Calculated properties

Calculations on a Sn atom occupying an In lattice site in InPt₇ (Fm-3m) (1/4 substitution) with PBEsol (remark: doubtful) yield a substitution energy of 0.00 eV.

Calculations on Ta₃Ba₂NaO₉ (P-3m1) with HSEsol yield a density of states within about 0.4 eV of the Fermi level of 0.170 states/eV per atom.

Calculations on CuAgSrBaO₄ (Pmmm) with r2SCAN yield a density of states within about 0.4 eV of the Fermi level of 0.170 states/eV per atom.

With PBEsol, we obtain for a neutral Co-site vacancy in Al₃CoTa₂ (R-3m) (24-atom cell, μi = μi(pure element)) a formation energy of 2.18 eV.